Simulation summary

low quartz (silica), vacancy–Sn complex (VO–SnSi), charge -1, spin 1/2, about C1 symmetry, nucleus: O with 2 Si at 1.60 to 1.64 Å, 3.5 Å from the atom with the most spin by hybrid DFT (HSE06) => p contribution to the site's PAW-sphere spin magnetisation 0.007 electrons
IGZO (InGaZnO4) in P2/m, no. 10, vacancy–W complex (VZn–WIn), Ga and Zn ordered in rows, charge +2, spin 1/2, on the In site with 6 O at a mean 2.19 Å, about C1 symmetry, nucleus: O with 2 Ga at 1.86 to 2.18 Å and 2 Zn at 2.01 to 2.02 Å, 2.55 Å from the atom with the most spin by hybrid DFT (HSE06) (remark: not fully relaxed) => p contribution to the site's PAW-sphere spin magnetisation 0.074 electrons
α-alumina, H–H complex (H_{i}–H_{i}), charge -1, spin 1/2, about C1 symmetry, nucleus: O with 4 Al at 1.86 to 1.95 Å and 1 H at 2.03 Å, 2.03 Å from the atom with the most spin by hybrid DFT (HSE06) (remark: this charge is never the stable one) => p contribution to the site's PAW-sphere spin magnetisation 0.041 electrons
monoclinic zirconia in P2_1/c, no. 14, Zr-site Mg (MgZr), charge -1, spin 1/2, about C1 symmetry, nucleus: O with 2 Zr at 1.97 to 2.09 Å and 1 Mg at 2.02 Å, 2.81 Å from the atom with the most spin by hybrid DFT (HSE06) (remark: this charge is never the stable one) => p contribution to the site's PAW-sphere spin magnetisation 0.013 electrons
wurtzite AlN in P63mc, interstitial N, charge +2, spin 1/2, about C1 symmetry, nucleus: N with 1 N at 1.19 Å and 1 Al at 1.93 Å, part of the defect and with the most spin by hybrid DFT (HSE06) => p contribution to the site's PAW-sphere spin magnetisation 0.392 electrons
HZO (HfZrO4) in Pc, no. 7, Hf-site Sb (SbHf), polar orthorhombic phase, Hf and Zr in alternate (001) planes, charge -2, spin 1/2, about C1 symmetry, nucleus: O with 2 Zr at 2.00 to 2.23 Å and 1 Hf at 2.11 Å, 2.23 Å from the atom with the most spin by hybrid DFT (HSE06) (remark: this charge is never the stable one; a lower, rearranged state exists) => p contribution to the site's PAW-sphere spin magnetisation 0.014 electrons
rutile titanium dioxide in P4_2/mnm, no. 136, Ti-site Mg (MgTi), charge -1, spin 1/2, about Cs symmetry, nucleus: Ti with 6 O at 1.85 to 2.10 Å, 2.1 Å from the atom with the most spin by hybrid DFT (HSE06) (remark: this charge is never the stable one) => p contribution to the site's PAW-sphere spin magnetisation -0.003 electrons, atomic d spin population ρd (PAW sphere) -0.021 electrons
wurtzite gallium nitride, N-on-Ga antisite (NGa), charge +1, spin 1/2, about C3v symmetry, nucleus: N with 3 N at 1.45 Å, part of the defect and with the most spin by hybrid DFT (HSE06) => p contribution to the site's PAW-sphere spin magnetisation 0.367 electrons
tetragonal SrTiO3 in I4/mcm, vacancy of Ti, charge -3, spin 1/2, about C1 symmetry, nucleus: O with 2 Ti at 1.90 to 2.06 Å and 3 Sr at 2.68 to 2.83 Å, 5.12 Å from the atom with the most spin by hybrid DFT (HSE06) (remark: this charge is never the stable one; some of the distortion may be the host's own) => p contribution to the site's PAW-sphere spin magnetisation 0.016 electrons
rutile SnO2 in P42/mnm, N on O's site next to interstitial H, charge +1, spin 1/2, about Cs symmetry, nucleus: O with 1 H at 0.98 Å and 3 Sn at 2.16 to 2.24 Å, 2.72 Å from the atom with the most spin by hybrid DFT (HSE06) (remark: a lower, rearranged state exists) => p contribution to the site's PAW-sphere spin magnetisation -0.003 electrons
monoclinic hafnium oxide, Hf-site Y (YHf), charge +1, spin 1, about C1 symmetry, nucleus: O with 2 Hf at 2.14 to 2.17 Å and 1 Y at 2.36 Å, with the most spin by hybrid DFT (HSE06) (remark: a lower, rearranged state exists) => p contribution to the site's PAW-sphere spin magnetisation 0.649 electrons
beta-silicon nitride, Si-site P (PSi), charge 0, spin 1/2, about C1 symmetry, nucleus: N with 1 P at 1.69 Å and 2 Si at 1.74 to 1.75 Å, 1.69 Å from the atom with the most spin by hybrid DFT (HSE06) (remark: this charge is never the stable one) => p contribution to the site's PAW-sphere spin magnetisation 0.028 electrons
sinoite (disilicon dinitride oxide), vacancy–O complex (VN–ON), charge +1, spin 1/2, about C1 symmetry, nucleus: N with 3 Si at 1.71 to 1.74 Å, 4.7 Å from the atom with the most spin by hybrid DFT (HSE06) (remark: this charge is never the stable one) => p contribution to the site's PAW-sphere spin magnetisation 0.038 electrons
wurtzite ZnO in P63mc, Al on Zn's site next to a vacancy of Zn, charge +1, spin 1, about Cs symmetry, nucleus: O with 4 Zn at 1.95 to 1.98 Å, 3.03 Å from the atom with the most spin, mean of 2 alike by hybrid DFT (HSE06) => p contribution to the site's PAW-sphere spin magnetisation 0.027 electrons
β-gallium oxide in C2/m, no. 12, vacancy–Ge complex (VGa–GeGa), charge 0, spin 1, on the Ga site with 4 O at a mean 1.84 Å and the Ga site with 4 O at a mean 1.84 Å, about C2h symmetry, nucleus: O with 4 Ga at 1.88 to 2.10 Å, 2.74 Å from the atom with the most spin, mean of 4 alike by hybrid DFT (HSE06) => p contribution to the site's PAW-sphere spin magnetisation 0.021 electrons
h-BN in P63/mmc, vacancy of N, at the measured lattice, charge 0, spin 1/2, about Cs symmetry, nucleus: N with 3 B at 1.43 to 1.46 Å, 3.78 Å from the atom with the most spin, mean of 2 alike by hybrid DFT (HSE06) => p contribution to the site's PAW-sphere spin magnetisation 0.004 electrons